First-principles data

crystal; symmetry; observed; functional; resistivity at 300 K [μΩ cm]
B2 CoFe; -; CoFe (phase not stated): resistivity = 7 μΩ cm (298 K); DFT (PBEsol); 2.4
Mo2C; Pbcn; resistivity = 57 μΩ cm (orthorhombic); DFT (r2SCAN); 34.0